DFT results

* Co3Fe2NiP4 (#25): DFT-PBE (remark: doubtful: the cell and its end members may not have kept one structure) energy of mixing from Co3Ni3P4 and Co3Fe3P4 in the Pmm2 structure -16.15 meV/atom